Calculated properties

r2SCAN on r2SCAN+rVV10 geometries predicts that the reaction Si-O + HF → Si-F + H-O of one molecule with one Si-O bond in SiO2 with an amorphous structure (for one 1.63 Å Si–O bond chosen for its low-energy transition state, attacked Si coordinated by 4 O, leaving O by 2 Si, Si–O–Si angle 125°) (remark: barely checked against measurements; a learned potential made the glass; probably about 0.2 eV too low, to judge by coupled cluster on molecules) has an energy of the activated complex relative to the free gas and the bare glass of 0.57 eV and a barrier height from the molecule's lowest-energy configuration adjacent to the bond of 0.89 eV. r2SCAN+rVV10 gives the reaction Ru(chd)(CO)3 → RuC9H8O3(NH2)* (in which the surface's Si-N bond parts, with what it took from the surface in brackets; Ru(chd)(CO)3 = tricarbonyl(1,3-cyclohexadiene)ruthenium) at a full inhibitor layer of acetic acid (bound by AcOH + NH2* → C2H3O2* + NH3; 4.3 per nm²), less one molecule per cell, on amorphous Si3N4 film surface with NH2 and NH site densities of 4.3 and 4.3 nm⁻², respectively (1.16 nm² supercell) (remark: not checked against measurements; its edge-sharing tetrahedra may be unusually reactive; one patch of a glass that a learned potential made; the slab has a lower form) an apparent barrier (transition state vs. separated reactants) of 0.58 eV, a surface reaction barrier starting from the adsorbed state of 1.38 eV, a ΔE‡ shift of the TS level by the inhibitor (inhibited − uninhibited, best site on each) of -0.35 eV and an adsorbed-product state energy with respect to the isolated reactants of -0.89 eV. rev-vdW-DF2//r2SCAN+rVV10 gives the reaction MoO2Cl2 → MoO2Cl* + Cl* at a full inhibitor layer of ethanol (bound by EtOH → C2H5O* + ½ H2; 5.7 per nm²), less one molecule per cell, on clean Ru(0001) surface (1.57 nm² supercell) (remark: not checked against measurements; the inhibitors move aside, over an unknown barrier; the top may be a constrained point on the way into the layer) an apparent barrier (transition state vs. separated reactants) of -0.24 eV. r2SCAN+rVV10 predicts that the reaction Mo(PhEt)2 → C16H19Mo* + H* (by C-H scission; Mo(PhEt)2 = bis(ethylbenzene)molybdenum) at a full inhibitor layer of trimethoxy(propyl)silane (bound by Si(nPr)(OMe)3 → SiC5H13O2* + CH2O* + ½ H2; 2.0 per nm²) on clean W(110) surface (1.48 nm² supercell) (remark: not checked against measurements; the inhibitors move aside, over an unknown barrier) has an apparent barrier (transition state vs. separated reactants) of 1.46 eV, a surface reaction barrier starting from the adsorbed state of 2.33 eV, a ΔE‡ shift of the TS level by the inhibitor (inhibited − uninhibited, best site on each) of 5.36 eV and an adsorbed-product state energy with respect to the isolated reactants of 0.79 eV. rev-vdW-DF2//r2SCAN+rVV10 predicts that the reaction O-H* + AlMe3 → O-AlMe2* + CH4 (AlMe3 = trimethylaluminium) at a full inhibitor layer of bis(dimethylamino)dimethylsilane (bound by SiMe2(NMe2)2 + H* → SiC4H12N* + C2H7N; 1.8 per nm²) on non-crystalline Al2O3 with 7.2 surface OH groups per square nanometer (1.11 nm² supercell) (remark: not checked against measurements; one patch of a glass that a learned potential made; the slab has a lower form) has an apparent barrier (transition state vs. separated reactants) of -0.44 eV, a surface reaction barrier starting from the adsorbed state of 1.03 eV, a ΔE‡ shift of the TS level by the inhibitor (inhibited − uninhibited, best site on each) of 0.87 eV, an adsorbed-product state energy with respect to the isolated reactants of -2.39 eV and a reaction energy from the separated reactants to the separated products of -2.24 eV.